hexagonal RbMgP [P6₃/mmc] / r2SCAN+rVV10 / theoretical electronic band gap 1.32 eV
orthorhombic Li₂CrH₄ [Imma] / r²SCAN / theoretical electronic band gap 0.00 eV